Formula & Space group & Case & Theory & Density of states within about 0.4 eV of the Fermi level [states/eV per atom] \\
\hline
Au$_2$Sn$_3$ & P6$_3$/mmc & neutral Au monovacancy, supercell size: 40 atoms & OFR2 & 0.415 \\